Computed values

LAK on r²SCAN geometries run on amorphous InGaZnO4 (cooled at 270 K/ps), Zn atom (bonded to 4 O; 3.88 Å from the defect) at an O vacancy holding one H (charge -1; as H on metal; the missing O was bonded to 1 In, 1 Ga and 1 Zn; nearest metals Zn at 1.6 Å, In at 2.0 Å, Ga at 2.5 Å, Zn at 3.1 Å and Zn at 3.5 Å) (remark: such values missed their lab check; a learned potential made the glass; it may ionize in a larger cell; metals trap two of the electrons, and in HSE06 such forms are almost never as stable as charge +1; includes a lasting rearrangement of the glass; the sign means little, as η is near 1) finished: ⁶⁷Zn C_Q = 30.0 MHz